| Compound | Case | Theory | Zero-point energy [eV] | Lowest harmonic wavenumber [cm-1] | Highest harmonic wavenumber [cm-1] |
|---|---|---|---|---|---|
| gaseous MoSCl4⁺ | doublet, rearranged, cation of: tetrachlorosulfidomolybdenum | ωB97X-D3(BJ) | 0.206 | 56 | 566 |